First-principles data

crystal & method & remark & result \\
\hline
Pnma BaI2(001) on Pnma YCrO3(110) & r²SCAN+rVV10 with HSE06 band edges & - & valence band discontinuity ΔE$_{v}$ (positive if higher in BaI$_{2}$) -0.602 eV; conduction band discontinuity ΔE$_{c}$ (positive if higher in BaI$_{2}$) -1.14 eV \\
film of monoclinic As$_{2}$Te$_{3}$(100) on cubic Ge(111), coincidence cell 2 & r²SCAN+rVV10 with HSE06 band edges & - & valence band discontinuity ΔE$_{v}$ (positive if higher in As$_{2}$Te$_{3}$) -0.344 eV; conduction band discontinuity ΔE$_{c}$ (positive if higher in As$_{2}$Te$_{3}$) -0.350 eV \\
Fe in Cu at 400 K & r2SCAN & - & intergranular segregation free energy -0.127 eV; E$_{seg}$ at the most stable site -0.138 eV; misfit volume ΔV 1.30 Å^3 \\
orthorhombic PtSi(101) on monoclinic Ga$_{2}$Se$_{3}$(010) & r²SCAN+rVV10 with HSE06 band edges & this method failed a lab check: a barrier's change between two metals on one substrate & E$_{c}$ − E$_{F}$ at the interface 1.10 eV; E$_{F}$ − E$_{v}$ at the interface 0.954 eV \\
Mg$_{3}$Hf gate electrode on a-Al$_{2}$O$_{3}$ & r2SCAN & a learned potential made the glass & vacuum WF of the gate electrode with the dielectric removed 3.40 eV \\
β-Ga2O3/β-Al0.75In0.25GaO3 on β-AlGaO3(010) & a dielectric-dependent hybrid + spin-orbit coupling & - & conduction band discontinuity ΔE$_{c}$ (positive if higher in β-Al$_{0.75}$In$_{0.25}$GaO$_{3}$) 0.515 eV; calculated E$_{g}$(β-Ga$_{2}$O$_{3}$) 5.23 eV; calculated E$_{g}$(β-Al$_{0.75}$In$_{0.25}$GaO$_{3}$) 5.66 eV \\
film of pyrite-type RuSe$_{2}$(100) on cubic CsBr(100) & r²SCAN+rVV10 with HSE06 band edges & - & valence band discontinuity ΔE$_{v}$ (positive if higher in RuSe$_{2}$) 2.28 eV; conduction band discontinuity ΔE$_{c}$ (positive if higher in RuSe$_{2}$) -2.06 eV \\
rock-salt NdSb(100) covered by tetragonal Pd$_{4}$Se(001) & r²SCAN+rVV10 & - & work of separation (WoS) 2.39 J/m²; smallest cross-interface atomic separation 2.53 angstrom; contact potential difference Φ(Pd$_{4}$Se) − Φ(NdSb) 0.771 eV \\
hexagonal SrIn$_{2}$P$_{2}$(0001) covered by hexagonal Mg(0001) & r²SCAN+rVV10 & this method failed a lab check: work of separation & work of separation (WoS) 1.42 J/m² \\
orthorhombic IrSi(010) covered by cubic CoSi$_{2}$(111) & r²SCAN+rVV10 & - & work of separation (WoS) 3.39 J/m²; smallest cross-interface atomic separation 2.26 angstrom; contact potential difference Φ(CoSi$_{2}$) − Φ(IrSi) 0.170 eV \\
cubic HfO$_{2}$(111) covered by cubic Ca(111) & r²SCAN+rVV10 & this method failed a lab check: work of separation & work of separation (WoS) 0.937 J/m² \\
Im-3m Li(110) on R-3m B(10-11) & r²SCAN+rVV10 & - & smallest cross-interface atomic separation 2.09 angstrom \\
Cu3Au(111) on SnO2-ended BaSnO3(001) (cubic perovskite structure) & r²SCAN+rVV10 & this method failed a lab check: a work of adhesion's change between two substrates & interfacial cleavage energy 1.48 J/m²; work of adhesion (limited to the metal's work of cohesion) 1.48 J/m²; Young–Dupré contact angle 95.4 deg \\
cubic LaZn(111) covered by trigonal IrGe$_{4}$(0001) & r²SCAN+rVV10 & - & work of separation (WoS) 3.05 J/m²; smallest cross-interface atomic separation 2.51 angstrom; contact potential difference Φ(IrGe$_{4}$) − Φ(LaZn) 2.08 eV \\
ferroelectric orthorhombic HfO$_{2}$(110) covered by zinc-blende ZnTe(110) & r²SCAN+rVV10 & - & work of separation (WoS) 0.646 J/m²; smallest cross-interface atomic separation 1.89 angstrom; dipole-induced potential shift at the interface 1.50 eV \\
P21/m PbTi3O7(001) on C2/m In2Si2O7(110) & r²SCAN+rVV10 & - & work of separation (WoS) 1.13 J/m²; smallest cross-interface atomic separation 1.94 angstrom; dipole-induced potential shift at the interface -0.180 eV \\